Relaxed structures from a DFT study of the reaction CH4* → CH3* + H* on Al/Rh-terminated RhAl(110) precovered with 7.9 CH3 per nm²

They can include metastable forms and reference structures, such as a clean host or a free molecule. Learned potentials proposed many of the starting structures, and made any amorphous part.

A slab (Al32C8H24Rh32), relaxed in rev-vdW-DF2 with the first 32 atoms held:
96
Lattice="10.3569 0 0 -3.4523 9.7646 0 0 0 25" pbc="T T F"
Rh 0.863 1.221 6
Al 3.452 1.221 6
Rh 6.042 1.221 6
Al 8.631 1.221 6
Al 0 3.662 6
Rh 2.589 3.662 6
Al 5.178 3.662 6
Rh 7.768 3.662 6
Rh -0.863 6.103 6
Al 1.726 6.103 6
Rh 4.315 6.103 6
Al 6.905 6.103 6
Al -1.726 8.544 6
Rh 0.863 8.544 6
Al 3.452 8.544 6
Rh 6.042 8.544 6
Al 0 0 8.114
Rh 2.589 0 8.114
Al 5.178 0 8.114
Rh 7.768 0 8.114
Rh -0.863 2.441 8.114
Al 1.726 2.441 8.114
Rh 4.315 2.441 8.114
Al 6.905 2.441 8.114
Al -1.726 4.882 8.114
Rh 0.863 4.882 8.114
Al 3.452 4.882 8.114
Rh 6.042 4.882 8.114
Rh -2.589 7.324 8.114
Al 0 7.324 8.114
Rh 2.589 7.324 8.114
Al 5.179 7.324 8.114
Rh 0.837 1.239 10.189
Rh 6.068 1.202 10.188
Rh 2.616 3.643 10.188
Rh 7.742 3.68 10.189
Rh -0.837 6.084 10.188
Rh 4.29 6.121 10.189
Rh 6.067 8.525 10.188
Rh 0.837 8.563 10.189
Al 3.453 1.22 10.27
Al 8.631 1.22 10.27
Al 0 3.661 10.27
Al 5.179 3.661 10.27
Al 1.727 6.103 10.271
Al 6.905 6.102 10.27
Al -1.726 8.544 10.27
Al 3.452 8.543 10.271
Rh 2.577 0.008 12.349
Rh 4.33 2.431 12.349
Rh 9.482 2.449 12.35
Rh 0.876 4.873 12.349
Rh 6.03 4.889 12.349
Rh -2.575 7.313 12.35
Rh 2.578 7.331 12.349
Al 1.728 2.44 12.36
Al 6.906 2.44 12.359
Al -1.725 4.882 12.36
Al 3.453 4.881 12.36
Al 0.001 7.323 12.359
Al 5.18 7.322 12.361
Al -3.451 9.763 12.36
Al 1.727 9.763 12.36
Rh 4.329 9.754 12.35
C 2.103 0.343 14.455
C 4.797 2.097 14.457
C 9.005 2.784 14.455
C 1.342 4.543 14.457
C 5.56 5.221 14.455
C -2.109 6.982 14.458
C 2.096 7.668 14.454
C 4.795 9.421 14.458
H 9.206 0.066 14.803
H 4.732 1.054 14.798
H 2.164 1.386 14.796
H 8.044 2.375 14.796
H 5.756 2.509 14.8
H 1.27 3.502 14.8
H -1.286 3.825 14.798
H 4.601 4.808 14.798
H 2.304 4.95 14.799
H 8.184 5.94 14.801
H 5.623 6.263 14.798
H 1.134 7.26 14.794
H -1.151 7.396 14.801
H 4.726 8.379 14.8
H 2.164 8.709 14.797
H -2.309 9.695 14.797
H 7.444 0.223 14.952
H -0.552 2.218 14.954
H 3.994 2.66 14.953
H 6.362 4.657 14.953
H 0.543 5.115 14.95
H 2.894 7.099 14.954
H 7.444 7.545 14.952
H -0.547 9.546 14.955
